Calculated properties

Task: estimate the HSE06+D3(BJ) result for Br4 C6 O6 Ru2 (C2/m) (pressurized to 2 GPa).
Answer: computed smallest direct gap 3.508 eV

Task: estimate the DD-r2SCANH result for Ba1 F6 Te1 (Fm-3m).
Answer: computed smallest direct gap 8.337 eV